Calculated properties

Formula, Symmetry, Case, Theory, Remark, Result
Pd8SbTe2(1 0 0) surface, C2/m, 14.2 Å slab, r2SCAN, -, surface energy per unit area 0.52 J/m²
wurtz-stannite Cu2MnSiS4, -, "neutral Mn vacancy defect (v(Mn)), 32 atoms/cell", r2SCAN, -, M_tot per cell 13 μB; highest spin moment of any atom 4.306 μB
NiZnAs(0 0 1) surface, P4/nmm, 22.1 Å slab, OFR2, doubtful: it includes the strain energy of another functional's geometry, surface energy per unit area 1.01 J/m²
Ru4Rh, P-3m1, "Au substituting for Ru (site 4 of 4), 12.5% Au", r2SCAN, -, a-axis length 2.719 Å; unit-cell edge length c 21.79 Å; average distance from the impurity site to the 12 nearest atoms 2.806 Å; change in cell volume per atom 3.058 %
Hf3ZrSe3Te5, P3m1, "neutral Hf self-interstitial (Hf(i)), 48 atoms/cell", r²SCAN+D3(BJ), -, greatest distance moved by any host atom 0.197 Å
NaTl2MnCl6, I4/m, "Pb substituting for Na, 1 in 5", GAM, -, M_tot per cell 21 μB; highest spin moment of any atom 4.103 μB
Ti2Al, Pnma, -, LDA, -, calculated electronic band gap 0.00 eV
Y6CoBr10, P-1, "(010) surface, 8.0 Å film", PET-OMat-S (machine-learned potential), -, surface energy per unit area 0.06 J/m²